DFT results

Formula & System & Theory & Remark & Mo 3d5/2 BE (vs. E$_{F}$, one-point calibration to experiment) [eV] & Molybdenum 3d5/2 core-electron binding energy shift (ΔCEBE) from the same level in the substrate [eV] \\
\hline
adsorbate-free Mo (110) facet & surface Mo atom (bonded to 10 Mo, and to Cl and Ta of the adsorbate; level with the adsorbate-free surface's top heavy atom; one of 2 alike) beside intact adsorbed TaCl5, coverage = 0.89/nm2 & PBEsol ΔSCF on r²SCAN+rVV10 geometries & its lab check passed, but had no case like this; at best metastable, as a reacted form is lower & 227.54 & -0.36 \\